formula & space group & functional & n-type doping limit below the conduction-band bottom [eV] & p-type doping limit above the valence-band top [eV] \\
\hline
MgZnTeSe & R3m & the study of doping limits (r2SCAN, against HSE06's band edges) & 0.17 & -0.36 \\